Compound	System	Theory	Remark	Weak-field ordinary Hall coefficient at 295 K with the magnetic field along the a axis [×10⁻¹⁰ m³/C]	295 K low-field ordinary Hall coefficient (B along c, electrons negative, holes positive) [×10⁻¹⁰ m³/C]	Orientation-averaged normal Hall coefficient at 295 K (low field, negative for n-type conduction) [×10⁻¹⁰ m³/C]
ε-nickel nitride	relaxed using the r2SCAN functional	r2SCAN + Boltzmann transport with a constant mean free path	this method missed its lab check; so anisotropic that a polycrystal's value can lie far from the mean	2.41	4.81	3.21